Simulation summary

[r2SCAN] RbScTe₂ in R3̄m, #166: lowest zone-center optical phonon frequency (negative if imaginary) = 67.87 cm-1, mean phonon thermal conductivity κph at a temperature of 300 K = 2.821 W/(m K), phonon thermal conductivity κph in the plane normal to c at room temperature = 3.086 W/(m K), lattice contribution to the c-axis thermal conductivity at room temperature = 2.292 W/(m K), orientation-averaged phonon thermal conductivity at room temperature for isotopically pure material = 2.864 W/(m K)
[LDA] CrF₆ in R3̄, #148, at 4 GPa: lowest zone-center optical phonon frequency (negative if imaginary) = 144.3 cm-1
[r2SCAN] Ba₂O₆RhTa in Fm3̄m, #225: lowest zone-center optical phonon frequency (negative if imaginary) = 125.3 cm-1, mean phonon thermal conductivity κph at a temperature of 300 K = 9.997 W/(m K)
[r2SCAN+D3(BJ)] S₂Sb₂Se in R3̄m, #166, -2.25% biaxial strain in the (0001) plane: lowest zone-center optical phonon frequency (negative if imaginary) = 56.61 cm-1